First-principles data

Compound & Symmetry & System & Functional & Result & experimental value \\
\hline
MnSi4 & I4/mmm & - & AM05 & net magnetization 0.0 μB/atom & - \\
BeHgZnTe$_{3}$ & Imm2 & - & PET-OMAD-S (machine-learned potential) & wavenumber of the lowest-lying optical phonon at the Brillouin zone centre (negative if imaginary) 26.82 cm^-1; lattice thermal conductivity (κ$_{xx}$ + κ$_{yy}$ + κ$_{zz}$)/3 at room temperature 2.212 W/(m·K); κ$_{l}$,avg (300 K, no isotope scattering) 2.252 W/(m·K) & - \\
Sr$_{3}$NF$_{3}$ & P2$_{1}$/m & - & HISS+SOC & mean atomic volume 19 Å³/atom & - \\
VTiSiC$_{3}$ & P3m1 & - & DFT-LDA & mean atomic volume 11 Å³/atom & - \\
Li2AgSn & F-43m & - & r²SCAN & electrical resistivity at 300 K 9 micro-ohm cm & - \\
Li$_{3}$SbS$_{3}$Te & R3m & - & HSE & average electron effective mass 0.59 m_0 & - \\
Ta2AlC MAX phase & P63/mmc & -2.4% biaxial strain in the (10-10) plane & GGA-PBEsol & calculated VBM–CBM gap 0.0 eV & unstrained Ta2AlC (211 MAX phase, P63/mmc): band gap = 0 eV (a metal, no gap) \\
Ba$_{3}$Ca$_{4}$O$_{7}$ & Immm & lattice fixed to that of Ba$_{3}$Sr$_{4}$O$_{7}$ & GGA-PBEsol & calculated VBM–CBM gap 2.3 eV & - \\